Simulation summary

crystal, space group, system, functional, remark, phonon-limited resistivity at 300 K [μΩ cm]
hexagonal Ga2Ni4TiY, P-6m2, on the lattice of YScNi4Ga2, PBEsol, -, 36
hexagonal Al9Ni2Sr, P6/mmm, -, r2SCAN, -, 20
NbNiGe, F-43m, -, PBEsol, doubtful: two programs disagree under PBEsol, 91
tetragonal Al5Ni4Nb, P4/mmm, -, PBEsol, -, 13